Within rev-vdW-DF2, CHNH* → CH* + NH* on the Si-terminated C49-TiSi2(021) surface (a < c < b) (remark: not checked against measurements) is found to have a reaction energy for separately adsorbed reactants and products of -1.24 eV.
Within r2SCAN+rVV10, the reaction O-H* + SiH2(NHtBu)2 → O-SiH(NHtBu)2* + H2 (first ligand exchange) on non-crystalline SiO2 bearing 4.1 surface OH groups per nm² (1.45 nm² cell) (remark: one patch of a glass that a learned potential made) is found to have an E_HOMO (slab, vs. vacuum, after reaction, any gas product removed) of -5.99 eV, an energy of the slab's lowest unoccupied state relative to the vacuum level after reaction and removal of any gas-phase product of -1.63 eV and a Δμ⊥ per cell after the step vs. the surface before it (positive outward, any gas product removed) of 0.22 e Å.